First-principles data

- MgIr$_3$ in No. 44, biaxially strained by -0.75% in the (001) plane: HSE V/N 14.1 Å³ per atom
- Ag2PbBr4 in C2/m: TASK calculated bandgap energy 3.82 eV
- In$_3$GaP$_2$Sb$_2$ in No. 5, biaxially strained by +3% in the (100) plane: MACE-MPA-0 (machine-learned potential) V/N 29.8 Å³ per atom
- Ga3Sb3Te4Se2 in P-1: SOGGA wavenumber of the lowest-lying optical phonon at the Brillouin zone centre (negative if imaginary) 32.88 cm-1
- SrSnSb$_2$O$_8$ in No. 12: QSGW calculated minimum direct energy gap 5.161 eV
- MgZnIn in No. 216, in the unit cell of MgAuIn: r²SCAN (remark: without LO-TO splitting) highest-frequency Γ mode without LO–TO splitting 193 cm-1
- YTiP$_2$ in No. 166: r²SCAN basal-plane ρλ 14.56 10⁻¹⁶ Ω m², ρλ figure of merit for c-axis transport 12.71 10⁻¹⁶ Ω m²
- YSi2TaO8 in I-4: PET-OMAD-S (machine-learned potential) bulk elastic modulus 227 GPa